We ran DFT-PBEsol on trigonal TiSn<sub>3</sub>O<sub>8</sub> (space group #156) (remark: doubtful: the cell and its end members may not have kept one structure) and found that its ΔE<sub>mix</sub> vs. P63/mmc TiO<sub>2</sub> and P63/mmc SnO<sub>2</sub> is -15.65 meV/atom.